First-principles data

Within r²SCAN, TlAlAs2 (I-42d) is found to have a mass per unit volume of 6.01 g/cm3, a decomposition energy (negative if stable) of 56 meV/atom and a crystal binding energy relative to isolated atoms of 3.13 eV atom⁻¹.
Within PET-MAD, the (10-11) surface of YSc2 (P6/mmm) is found to have a machine learning force field (MLFF) energy of nondissociative CH4 adsorption at MLFF-relaxed geometries of -0.20 eV.
Pd4AgHg3 (P4/mmm) was studied in r²SCAN, where its cell volume per atom equals 17 Å3/atom.
Within r2SCAN+U, at the ground state's structure, Cs4Na2La2H3F9 (Pm-3m) is found to have an estimated energy separation from the Ce³⁺ 5d state to the conduction band minimum of 1.00 eV.
Within r2SCAN+rVV10, Sr2CuSiI (P6_3/mmc) is found to have a bulk modulus of 40 GPa.
Within r²SCAN, a neutral N monovacancy (VN) in Li24Hf12AsN23 (P31m) is found to have a change in total supercell magnetisation on introducing a vacancy of 0.00 μ_B.
Within r²SCAN, MoFe4Ge4 (I4/m) is found to have a net magnetization of 0.0 μB per atom.
Within PET-MAD, on structures that it relaxed and DFT didn't, the (11-20) surface of Mg4NiTe4 (R3m) (remark: on (11−20), next to Ni) is found to have an activation energy for H2* dissociation (ML potential energies and geometries) of 0.19 eV and a H2 dissociation final-state energy EFS (adjacent fragments, ML potential energies and geometries) of -0.96 eV.